1. Zr3Nb4N7 (Cm), neutral Zr vacancy (site 2 of 3), 42-atom cell: GGA-PBEsol near-Fermi-level density of states (DOS, window half-width ≈ 0.4 eV) 0.328 states/eV per atom
2. HfZr2Ga2 (P4/mbm), (100) surface, 3.6 Å film: v2-sregTM electron work function 3.88 eV
3. Sb6 Sc5 Zr1 (No. 12), neutral Sc vacancy (site 3 of 3), 48-site supercell: rVV10 near-Fermi-level density of states (DOS, window half-width ≈ 0.4 eV) 0.286 states/eV per atom
4. C1 Li1 N1 S1 (No. 62), (010)-oriented surface, film 7.3 angstroms in thickness: GGA-PBEsol surface energy per unit area 0.12 J m⁻²
5. WC-type niobium(III) nitride (No. 187), Ni dopant on a Nb site, substituted fraction x = 1/18: HSE near-Fermi-level density of states (DOS, window half-width ≈ 0.4 eV) 0.096 states/eV per atom
6. Hf5 Ru6 Zr1 (No. 65): optB88-vdW (remark: doubtful: it includes the strain energy of another functional's geometry) formation energy -0.84 eV atom⁻¹
7. RbNbAsO5Cl (P4/nmm), neutral O vacancy (1-fold site), 36-atom cell: DD-r²SCANH calculated energy of the lowest unoccupied state relative to the highest occupied state 3.709 eV, total spin moment m_s of the cell 2 Bohr magnetons, highest spin moment of any atom 1.170 Bohr magnetons
8. Ga2 Rh2 Y1 (No. 67), Al dopant on a Ga site (4-fold site), substituted fraction x = 1/12: r²SCAN+SOC near-Fermi-level density of states (DOS, window half-width ≈ 0.4 eV) 0.476 states/eV per atom